Compound & Space group & System & Functional & Remark & Result \\
\hline
Ti3Nb3Co7 & R3m & neutral Co-on-Ti antisite (site 2 of 3), 52-atom cell & r2SCAN & doubtful & mean outward shift of the defect site's first shell of neighbours -0.042 Å; largest shift of a host atom 0.208 Å \\
cubic Ti3AuN & Pm-3m & neutral Au monovacancy, 35 atoms/cell & r2SCAN & - & mean outward shift of the defect site's first shell of neighbours 0.029 Å; largest shift of a host atom 0.052 Å \\
rhombohedral MgY3Zn4 & R-3m & neutral Zn monovacancy (8-fold site), 32 atoms/cell & r2SCAN & - & mean outward shift of the defect site's first shell of neighbours -0.037 Å; largest shift of a host atom 0.206 Å \\
Ru2Ni5Ge2Si2 & P3m1 & neutral Ru-on-Si antisite (11-fold site), 33-atom cell & r2SCAN & - & mean outward shift of the defect site's first shell of neighbours 0.058 Å; largest shift of a host atom 0.602 Å \\
orthorhombic Cd2Zn2S3Se & Amm2 & neutral Zn monovacancy, 32 atoms/cell & r2SCAN & - & mean outward shift of the defect site's first shell of neighbours -0.032 Å; largest shift of a host atom 0.238 Å \\
trigonal Hf3Au2CuAl3 & P31m & neutral Au on the Al site, 27 atoms/cell & r2SCAN & - & mean outward shift of the defect site's first shell of neighbours 0.011 Å; largest shift of a host atom 0.122 Å \\
rhombohedral In6ReO12 & R-3 & neutral O monovacancy (3-fold site), 38 atoms/cell & r2SCAN & - & mean outward shift of the defect site's first shell of neighbours 0.161 Å; largest shift of a host atom 0.782 Å \\
Mg14MnBi & P-6m2 & neutral Mg vacancy (next to 2 Bi and 10 Mg), 32-atom cell & r2SCAN & - & mean outward shift of the defect site's first shell of neighbours -0.030 Å; largest shift of a host atom 0.083 Å \\
Pb5SnS6 & C2/m & neutral S-on-Pb antisite (site 1 of 3), 36-atom cell & r2SCAN & - & mean outward shift of the defect site's first shell of neighbours 0.289 Å; largest shift of a host atom 0.665 Å \\
monoclinic Ta2NbIn2S6 & C2 & neutral Ta on the In site, 33 atoms/cell & PBEsol & - & mean outward shift of the defect site's first shell of neighbours -0.106 Å; largest shift of a host atom 0.367 Å \\
HfGe3Si2N8 & C2/m & neutral Hf-on-Si antisite, 28-atom cell & r2SCAN & - & mean outward shift of the defect site's first shell of neighbours 0.163 Å; largest shift of a host atom 0.184 Å \\
triclinic Hg2Zn5Se2Te5 & P1 & neutral Se monovacancy (next to 1 Hg and 3 Zn), 28 atoms/cell & r2SCAN & doubtful: a label or description may not fit the structure that was computed & mean outward shift of the defect site's first shell of neighbours -0.227 Å \\